[rVV10] monoclinic Hf2 S1 Se5 Ti1 [Cm] (remark: doubtful: the cell and its end members may not have kept one structure): energy of mixing ΔE_mix (reference states: Hf2TiS6 and Hf2TiSe6, both in space group C2/m) = 6.172 meV atom⁻¹